1. Hf2Se3Te [P3m1], -1.5% uniaxial strain along [1-100]: r²SCAN+D3(BJ) average volume per atom 26 Å³ per atom
2. CdMg2Zn2STe4 [Cm]: AM05 (remark: doubtful: it includes the strain energy of another functional's geometry) ΔE_mix vs. Imm2 CdZn4STe4 and Imm2 CdMg4STe4 9.717 meV per atom